[DFT-r2SCAN] europium(II,III) sulfide (Eu3S4) in I-43d, No. 220: mean Bader charge (Eu) = 1.68 e, mean Bader charge (S) = -1.26 e
[DFT-r2SCAN] Ti3Zr2Si4 in P21/c, No. 14: mean Bader charge (Zr) = 1.41 e, mean Bader charge (Ti) = 1.20 e, mean Bader charge (Si) = -1.60 e
[r2SCAN+rVV10] CuGaCOCl4 in P-1: mean Bader charge (Cu) = 0.74 e, mean Bader charge (Ga) = 1.65 e, mean Bader charge (C) = 1.09 e, mean Bader charge (O) = -1.17 e, mean Bader charge (Cl) = -0.58 e
[DFT-r2SCAN] TaFe4Ga in F-43m: mean Bader charge (Ta) = 0.98 e, mean Bader charge (Fe) = -0.26 e, mean Bader charge (Ga) = 0.05 e
[r2SCAN+rVV10] Pt2La5N2 in Ima2, No. 46: mean Bader charge (La) = 1.51 e, mean Bader charge (Pt) = -1.99 e, mean Bader charge (N) = -1.79 e
[DFT-r2SCAN] CaAgIn6 in Cmmm: mean Bader charge (Ca) = 1.31 e, mean Bader charge (Ag) = -0.40 e, mean Bader charge (In) = -0.15 e
[DFT-r2SCAN] Ni7Cr in P4/mmm, No. 123: mean Bader charge (Cr) = 0.85 e, mean Bader charge (Ni) = -0.12 e
[r2SCAN+U] RhGaCoO4 in P4122, No. 91: mean Bader charge (Co) = 1.38 e, mean Bader charge (Ga) = 1.98 e, mean Bader charge (Rh) = 1.34 e, mean Bader charge (O) = -1.17 e
[DFT-r2SCAN] Ti5Sn3O in P63/mcm: mean Bader charge (Ti) = 1.17 e, mean Bader charge (Sn) = -1.47 e, mean Bader charge (O) = -1.44 e
[DFT-r2SCAN] Sc2RuPdGa4 in Amm2: mean Bader charge (Sc) = 1.59 e, mean Bader charge (Ru) = -1.25 e, mean Bader charge (Pd) = -1.21 e, mean Bader charge (Ga) = -0.18 e
[r2SCAN+U] NpCaSr2O6 in P21/c, No. 14: mean Bader charge (Sr) = 1.62 e, mean Bader charge (Ca) = 1.58 e, mean Bader charge (Np) = 2.77 e, mean Bader charge (O) = -1.27 e
[DFT-r2SCAN] KSi2O3N in P6322: mean Bader charge (K) = 0.85 e, mean Bader charge (Si) = 3.31 e, mean Bader charge (O) = -1.70 e, mean Bader charge (N) = -2.36 e
[r2SCAN+rVV10] C41H35FeNP2 in P1, No. 1: mean Bader charge (N) = -1.34 e, mean Bader charge (H) = 0.06 e, mean Bader charge (Fe) = 0.64 e, mean Bader charge (C) = -0.12 e, mean Bader charge (P) = 1.78 e
[DFT-r2SCAN] TbCd3 in Cmcm: mean Bader charge (Tb) = 1.42 e, mean Bader charge (Cd) = -0.47 e
[DFT-r2SCAN] Sr3P3O10Cl in Pnma, No. 62: mean Bader charge (Sr) = 1.70 e, mean Bader charge (P) = 3.86 e, mean Bader charge (O) = -1.59 e, mean Bader charge (Cl) = -0.81 e
[DFT-r2SCAN] Pd2ScLi in P4/mmm, No. 123: mean Bader charge (Li) = 0.85 e, mean Bader charge (Sc) = 1.59 e, mean Bader charge (Pd) = -1.22 e
[DFT-r2SCAN] La2Mo2Ge2C in C2/m: mean Bader charge (La) = 1.50 e, mean Bader charge (Mo) = 0.37 e, mean Bader charge (Ge) = -1.07 e, mean Bader charge (C) = -1.61 e
[DFT-r2SCAN] ZnPd8Ca3 in R3m, No. 160: mean Bader charge (Ca) = 1.39 e, mean Bader charge (Pd) = -0.55 e, mean Bader charge (Zn) = 0.23 e
[r2SCAN+rVV10] TlCl4 in C2/m, No. 12: mean Bader charge (Tl) = 1.39 e, mean Bader charge (Cl) = -0.35 e
[DFT-r2SCAN] Pd6La2Si in Immm, No. 71: mean Bader charge (La) = 1.62 e, mean Bader charge (Pd) = -0.66 e, mean Bader charge (Si) = 0.71 e
[DFT-r2SCAN] Tl2CoTh6 in P-62m, No. 189: mean Bader charge (Th) = 0.72 e, mean Bader charge (Co) = -1.57 e, mean Bader charge (Tl) = -1.37 e
[DFT-r2SCAN] La2CoZnN in P4/mmm: mean Bader charge (La) = 1.35 e, mean Bader charge (Co) = -0.02 e, mean Bader charge (Zn) = -1.09 e, mean Bader charge (N) = -1.60 e
[r2SCAN+rVV10] YPmTl2Se4 in P2/m, No. 10: mean Bader charge (Tl) = 0.57 e, mean Bader charge (Pm) = 1.85 e, mean Bader charge (Y) = 1.96 e, mean Bader charge (Se) = -1.24 e
[DFT-r2SCAN] Ta7BiO19 in P6322, No. 182: mean Bader charge (Bi) = 2.09 e, mean Bader charge (Ta) = 3.08 e, mean Bader charge (O) = -1.24 e